Simulation summary

| formula | symmetry | theory | remark | enthalpy of formation [eV atom⁻¹] | expt. |
|---|---|---|---|---|---|
| potassium titanium lead oxide (KTi2PbO6) | C2/c | r²SCAN | - | -2.5 | - |
| potassium scandium chloride (KSc2Cl6) | P-31m | PET-OMat-S (machine-learned potential) | - | -2.2 | - |
| strontium hafnium oxide (SrHfO3) | P4mm | SevenNet-0 (machine-learned potential) | doubtful | -3.4 | SrHfO3 (monoclinic): formation enthalpy -1783.6 kJ/mol (298 K) |
| bismuth iodide (BiI) | Pm-3m | rev-vdW-DF2 | - | 0.0 | BiI (C2/m): formation enthalpy -13.33 kcal/mol (298 K) |
| intermetallic TaIr5 | C2/m | r2SCAN+rVV10 | - | -0.4 | - |
| Ge2BiSbSe6 | Cm | LDA | doubtful: it includes the strain energy of another functional's geometry | -0.3 | - |
| aluminum molybdenum oxide (Al6MoO12) | R-3 | MS-B86bl | doubtful: it includes the strain energy of another functional's geometry | -2.5 | - |
| manganese titanium vanadium telluride (MnTiVTe4) | Cm | r²SCAN | not the ground state; doubtful: it includes the strain energy of another functional's geometry | -0.6 | - |
| cubic TiS2 | Fd-3m | r²SCAN | - | -1.5 | TiS2 (hexagonal, P-3m1): formation enthalpy -407.1 kJ/mol (298 K) |
| SnZn3S2Se2 | Cmm2 | PBEsol+D3(BJ) | doubtful: it relaxed to a cell whose proportions differ from the given one's by over 8% | -0.6 | - |
| ordered Ti0.8Zr0.2S2 | P-3m1 | optPBE-vdW | - | -1.5 | - |
| GeTe3 | P4/mmm | HSE06 | doubtful: it includes the strain energy of another functional's geometry | 0.1 | - |